Simulation summary

1. B2 CoAl in Pm-3m, at 5 GPa: DFT (PBE) (remark: without LO-TO splitting) top zone-centre optical mode 343 cm-1
2. monoclinic InScSi2O7 in C2, no. 5: SevenNet-0 (machine-learned potential) E_f -2.74 eV/atom
3. orthorhombic Mg2CuO3 in Immm, no. 71: DFT (PBE) volume 9.7 Å3/atom
4. LaMnO3 in R-3c, no spin: DFT (PBE) (remark: doubtful: it includes the strain energy of another functional's geometry) energy relative to the FM-initialized state 1221 meV per Mn atom